| Formula | Case | Functional | Remark | Result |
|---|---|---|---|---|
| InGaZnO₄ (amorphous, low density, 5.24 g/cm³) | Ga atom (neighbours O at 1.82, 1.83, 1.85 and 1.89 Å; nearest metal Zn at 3.13 Å; 4.71 Å from the defect) at an O vacancy (charge +1; the missing O was bonded to 2 Ga and 1 Zn; nearest metals Ga at 1.8 Å, Zn at 2.1 Å, Ga at 2.7 Å, Zn at 3.1 Å and Zn at 3.6 Å) | DFT-r2SCAN | a learned potential made the glass; this form is never the stable one in HSE06 | site-projected s spin magnetisation (PAW sphere) 0.003 electrons; l = 1 projected spin population in the atom's PAW augmentation sphere 0.003 electrons; d component of the site-projected spin magnetisation (PAW sphere) 0.001 electrons |
| a-In-Ga-O (cation ratio In:Ga = 1:1) | In atom (neighbours O at 2.06, 2.11, 2.15, 2.20, 2.23 and 2.43 Å; nearest metal In at 3.30 Å; 4.75 Å from the defect) at an O vacancy (charge +1; the missing O was bonded to 2 In and 1 Ga; nearest metals Ga at 1.7 Å, In at 1.9 Å, In at 2.7 Å, Ga at 3.1 Å and Ga at 3.3 Å) | DFT-r2SCAN | a learned potential made the glass; this form is never the stable one in HSE06 | site-projected s spin magnetisation (PAW sphere) 0.001 electrons; l = 1 projected spin population in the atom's PAW augmentation sphere 0.001 electrons; d component of the site-projected spin magnetisation (PAW sphere) 0.000 electrons |
| amorphous In-Ga oxide (In:Ga = 3:1) | O atom (neighbours In at 2.04 Å (which has 5 O), In at 2.14 Å (6 O), In at 2.17 Å (5 O); 5.48 Å from the defect) at an O vacancy holding one H (charge 0; as H on metal; the missing O was bonded to 2 In and 2 Ga; nearest metals Ga at 2.0 Å, In at 2.3 Å, Ga at 2.4 Å, In at 2.4 Å and Ga at 3.4 Å) | LAK on r2SCAN geometries | a learned potential made the glass; it may ionize in a larger cell; this form is never the stable one in HSE06 | site-projected s spin magnetisation (PAW sphere) 0.007 electrons; l = 1 projected spin population in the atom's PAW augmentation sphere 0.049 electrons |
| Ga₂O₃ in the amorphous state | O atom (neighbours Ga at 1.90 Å (which has 5 O), Ga at 1.91 Å (5 O), Ga at 1.92 Å (4 O), Ga at 2.35 Å (6 O); 2.89 Å from the defect) at an O vacancy (charge +1; the missing O was bonded to 3 Ga; nearest metals Ga at 1.7 Å, Ga at 1.9 Å, Ga at 2.0 Å, Ga at 3.1 Å and Ga at 3.4 Å) | LAK on r2SCAN geometries | a learned potential made the glass; this form is never the stable one in HSE06 | site-projected s spin magnetisation (PAW sphere) 0.005 electrons; l = 1 projected spin population in the atom's PAW augmentation sphere 0.050 electrons |
| a-Ga-Zn-O (cation ratio Ga:Zn = 2:1) | Ga atom (neighbours O at 1.86, 1.88 and 1.91 Å; nearest metal Zn at 2.81 Å; 1.92 Å from the defect) with the most spin in its sphere at an O vacancy (charge +1; the missing O was bonded to 2 Ga and 1 Zn; nearest metals Ga at 1.9 Å, Zn at 2.3 Å, Ga at 2.4 Å, Ga at 2.9 Å and Ga at 3.3 Å) | HSE06 on r2SCAN geometries | a learned potential made the glass; this form is never the stable one in HSE06 | site-projected s spin magnetisation (PAW sphere) 0.136 electrons; l = 1 projected spin population in the atom's PAW augmentation sphere 0.113 electrons; d component of the site-projected spin magnetisation (PAW sphere) 0.008 electrons |
| a-In-Ga-O (cation ratio In:Ga = 1:2) | H atom (neighbours Ga at 1.61 Å (which has 4 O), In at 2.11 Å (3 O); nearest O at 2.44 and 2.56 Å) at an O vacancy holding one H (charge 0; as H on metal; the missing O was bonded to 1 In and 3 Ga; nearest metals Ga at 2.1 Å, In at 2.1 Å, Ga at 2.3 Å, Ga at 2.4 Å and Ga at 3.3 Å) | HSE06 on r2SCAN geometries | a learned potential made the glass; this form is never the stable one in HSE06 | site-projected s spin magnetisation (PAW sphere) 0.016 electrons |
| amorphous Ga-Zn oxide (Ga:Zn = 1:2) | Zn atom (neighbours O at 1.91, 1.98 and 2.11 Å; nearest metal Ga at 3.05 Å; 2.01 Å from the defect) at an O vacancy (charge +1; the missing O was bonded to 1 Ga and 2 Zn; nearest metals Ga at 1.7 Å, Zn at 2.0 Å, Zn at 2.3 Å, Ga at 3.2 Å and Ga at 3.5 Å) | LAK on r2SCAN geometries | a learned potential made the glass; this form is never the stable one in HSE06 | site-projected s spin magnetisation (PAW sphere) 0.026 electrons; l = 1 projected spin population in the atom's PAW augmentation sphere 0.027 electrons; d component of the site-projected spin magnetisation (PAW sphere) 0.010 electrons |
| amorphous In-Ga-Zn oxide (In:Ga:Zn = 3:2:1) | In atom (neighbours O at 2.03, 2.05, 2.10 and 2.10 Å; nearest metal Zn at 3.08 Å; 2.24 Å from the defect) at an O vacancy (charge +1; the missing O was bonded to 3 In; nearest metals In at 2.1 Å, In at 2.2 Å, In at 2.3 Å, Ga at 3.0 Å and Ga at 3.4 Å) | HSE06 on r2SCAN geometries | a learned potential made the glass; it may ionize in a larger cell; this form is never the stable one in HSE06 | site-projected s spin magnetisation (PAW sphere) 0.011 electrons; l = 1 projected spin population in the atom's PAW augmentation sphere 0.008 electrons; d component of the site-projected spin magnetisation (PAW sphere) 0.005 electrons |
| a-Ga-Zn-O (cation ratio Ga:Zn = 1:5) | Zn atom (neighbours O at 1.93, 1.94, 1.94 and 2.13 Å; nearest metal Zn at 2.87 Å; 7.24 Å from the defect) at an O vacancy holding one H (charge 0; as H on metal; the missing O was bonded to 1 Ga and 2 Zn; nearest metals Zn at 1.8 Å, Zn at 2.1 Å, Zn at 2.7 Å, Zn at 2.8 Å and Ga at 2.8 Å) | DFT-r2SCAN | a learned potential made the glass; the structure isn't a minimum in HSE06; this form is never the stable one in HSE06 | site-projected s spin magnetisation (PAW sphere) 0.002 electrons; l = 1 projected spin population in the atom's PAW augmentation sphere 0.003 electrons; d component of the site-projected spin magnetisation (PAW sphere) 0.003 electrons |
| amorphous In-Ga-Zn-O (In:Ga:Zn = 2:1:2) | In atom (neighbours O at 2.08, 2.12, 2.16, 2.16 and 2.22 Å; nearest metal Zn at 3.03 Å; 3.17 Å from the defect) at interstitial H (charge 0; as H on metal; nearest metals Zn at 1.7 Å, In at 2.0 Å, Zn at 3.1 Å, In at 3.2 Å and Ga at 3.3 Å) | DFT-r2SCAN | a learned potential made the glass; the structure isn't a minimum in HSE06; this form is never the stable one in HSE06 | site-projected s spin magnetisation (PAW sphere) -0.002 electrons; l = 1 projected spin population in the atom's PAW augmentation sphere -0.002 electrons; d component of the site-projected spin magnetisation (PAW sphere) 0.000 electrons |
| amorphous In-Ga-Zn oxide (In:Ga:Zn = 3:1:2) | In atom (neighbours O at 2.02, 2.15, 2.23 and 2.45 Å; nearest metal In at 3.21 Å; 1.73 Å from the defect) with the most spin in its sphere at an O vacancy (charge +1; the missing O was bonded to 2 In, 1 Ga and 1 Zn; nearest metals In at 1.7 Å, In at 1.9 Å, Ga at 2.2 Å, Zn at 3.0 Å and Ga at 3.4 Å) | DFT-r2SCAN | a learned potential made the glass; it may ionize in a larger cell; this form is never the stable one in HSE06 | site-projected s spin magnetisation (PAW sphere) 0.099 electrons; l = 1 projected spin population in the atom's PAW augmentation sphere 0.064 electrons; d component of the site-projected spin magnetisation (PAW sphere) 0.007 electrons |
| a-In-Zn-O (cation ratio In:Zn = 1:3) | O atom (neighbours Zn at 1.92 Å (which has 4 O), Zn at 2.02 Å (4 O), Zn at 2.04 Å (4 O), In at 2.16 Å (5 O); 2.46 Å from the defect) at interstitial H (charge 0; as H on metal; nearest metals Zn at 1.8 Å, Zn at 1.8 Å, Zn at 2.4 Å, Zn at 3.0 Å and Zn at 3.1 Å) | DFT-r2SCAN | a learned potential made the glass; the structure isn't a minimum in HSE06; this form is never the stable one in HSE06 | site-projected s spin magnetisation (PAW sphere) 0.003 electrons; l = 1 projected spin population in the atom's PAW augmentation sphere 0.090 electrons |